compound & symmetry & system & theory & remark & result & experiment \\
\hline
SrGeP$_{2}$O$_{8}$ & C2/c & neutral vacant phosphorus site (VP), 48-atom cell, from the pure elements & HSE06 hybrid DFT & - & defect formation energy 12.75 eV & - \\
L12 MnNi$_{3}$ & Pm$\bar{3}$m & - & TM & - & DOS within ~0.4 eV of E$_{F}$ 0.895 states/eV per atom; spin polarization ratio near the Fermi energy 1.15 %; maximum site-projected spin moment 3.352 μB & ordered moment 3.2 μB (for Mn, ordered alloy) \\
Sr$_{2}$SnO$_{2}$S$_{2}$ & C2/m & selenium on the sulfur site (SeS), 1 in 8 & r2SCAN meta-GGA & - & substitution energy 0.26 eV & - \\
La$_{2}$Ru$_{3}$RhGe$_{4}$ & P$\bar{4}$m2 & neutral lanthanum-on-ruthenium antisite defect (LaRu) (site 1 of 3), 30-atom cell & r2SCAN meta-GGA & - & average outward displacement of the defect's nearest neighbors 0.368 Å; largest atomic shift in the host crystal 0.381 Å & - \\
MgSc$_{3}$Pd$_{2}$ & - & (110)-oriented film, about 12 Å thick & HSE06 hybrid DFT & - & electron work function 3.63 eV & - \\
Li$_{2}$RaGeTe$_{3}$Se & Cm & - & DFT (PBEsol) & - & volume per atom 30.5 Å³ per atom & - \\
Ag$_{2}$ZnI$_{4}$ & Pmn2$_{1}$ & gallium on the zinc site (GaZn), 1 in 4 & r2SCAN meta-GGA & - & total magnetic moment per cell 1 μB; maximum site-projected spin moment 0.280 μB & - \\
BeZnS$_{2}$ & Pmn2$_{1}$ & (010) surface, 7.2 Å film & HSE12s & - & calculated band gap E$_{g}$ 4.16 eV & - \\
Cd$_{2}$HgSeTe$_{2}$ & Cm & (010) surface, 9.0 Å film & r2SCAN meta-GGA & - & ionisation energy 5.52 eV & - \\
GdCuO$_{2}$ & R$\bar{3}$m & - & r2SCAN meta-GGA & - & volume per atom 16.0 Å³ per atom & - \\
Mg2La3Au3Sn & Amm2 & (010) surface, 19.6 Å film & HISS & doubtful: it includes the strain energy of another functional's geometry & E$_{surf}$ 1.16 J m-2 & - \\
Mg$_{2}$GeSiN$_{4}$ & Pmn2$_{1}$ & iron on the silicon site (FeSi), 1 in 4 & DFT-LDA & - & total magnetic moment per cell 4 μB; maximum site-projected spin moment 3.128 μB & - \\
HfNiGe2 & P4/nmm & - & HISS+SOC & - & DOS within ~0.2 eV of E$_{F}$ 0.356 states/eV per atom & - \\
NaBeP & P4/nmm & (100) surface, 7.5 Å film & r2SCAN+D4 & - & ionisation energy 3.74 eV & - \\
Sn$_{2}$Si$_{2}$Ge$_{3}$ & Cm & gallium on the tin site (GaSn) (site 2 of 4), 1 in 12 & DFT-LDA & doubtful: it includes the strain energy of another functional's geometry & substitution energy -0.24 eV & - \\
Sr$_{2}$ZnS$_{3}$ & Pnma & bismuth on the zinc site (BiZn), 1 in 8 & DFT-LDA & doubtful: it includes the strain energy of another functional's geometry & substitution energy 3.76 eV & - \\
IrRh2Co4 & Imm2 & - & DFT (PBEsol) & - & unit-cell parameter a 2.602 Å; unit-cell edge length b 3.572 Å; lattice parameter c 18.01 Å; ρ 12.57 g/cc; avg. NN distance r$_{NN}$ 2.473 Å; Ir–neighbour distance averaged over the 12 closest atoms 2.603 Å & - \\
HgZn$_{2}$S$_{2}$Se & P3m1 & (11$\bar{2}$0) surface, 9.9 Å film & SCAN+rVV10 & - & CBM depth below vacuum 4.40 eV & - \\
Ba$_{2}$ScTiO$_{6}$ & Fm$\bar{3}$m & - & MACE-MPA-0 (machine-learned potential) & - & volume per atom 13.9 Å³ per atom & - \\
1T-PtSe$_{2}$ & - & lutetium on the platinum site (LuPt), 1 in 9 & rVV10 & - & DOS within ~0.4 eV of E$_{F}$ 0.290 states/eV per atom & - \\
Mg$_{2}$Cd$_{3}$SSe$_{4}$ & Cm & - & PET-MAD-S 1.6 (machine-learned potential) & - & volume per atom 27.0 Å³ per atom & - \\
Ca$_{2}$PtO$_{4}$ & Pbam & fluorine on the oxygen site (FO) (next to 2 Pt), 1 in 16 & DFT-LDA & doubtful: it includes the strain energy of another functional's geometry & substitution energy -0.01 eV & - \\
hexagonal WC & - & rhenium on the tungsten site (ReW), 1 in 18 & HSE03 & - & DOS within ~0.4 eV of E$_{F}$ 0.090 states/eV per atom & - \\
Pb$_{2}$Sn$_{2}$Te$_{3}$S & P4/mmm & - & SevenNet-0 (machine-learned potential) & - & bulk modulus B$_{0}$ 46 GPa & - \\
Sn$_{2}$Pt$_{3}$S$_{2}$Se$_{8}$ & P3m1 & - & HSE12 & - & DOS within ~0.4 eV of E$_{F}$ 0.045 states/eV per atom & - \\
CaMn3V4O12 & Im-3 & Cr substituting for V, 1 in 8 & r2SCAN meta-GGA & - & DOS within ~0.4 eV of E$_{F}$ 0.279 states/eV per atom; spin polarization ratio near the Fermi energy 99.97 %; total magnetic moment per cell 39 μB; maximum site-projected spin moment 3.690 μB & - \\
Rb$_{2}$Ag$_{2}$ZrSe$_{2}$Te$_{2}$ & C2 & neutral tellurium-on-silver antisite defect (TeAg) (site 2 of 2), 36-atom cell, from the pure elements & DFT (PBEsol) & - & defect formation energy 1.56 eV & - \\
MgSe$_{2}$ & C2/m & - & DFT (PBEsol) & - & unit-cell parameter a 6.752 Å; unit-cell edge length b 4.422 Å; lattice parameter c 5.341 Å; ρ 4.168 g/cc; avg. NN distance r$_{NN}$ 2.507 Å; β angle of the conventional unit cell 114.4 ° & - \\
Ta$_{3}$Mo$_{2}$Rh & Cmmm & (010) surface, 6.7 Å film & vdW-DF-cx & - & electron work function 4.48 eV & - \\
TaCo$_{6}$Si$_{6}$ & P6/mmm & - & r2SCAN+rVV10 & - & formation energy -0.43 eV/atom & - \\
Mg2Hg4MnZnTe8 & I-42m & - & r2SCAN meta-GGA & - & volume per atom 33.6 Å³ per atom & - \\
CaO2 & Immm & (001) surface, 9.1 Å film & DFT-LDA & - & CBM depth below vacuum 2.34 eV & - \\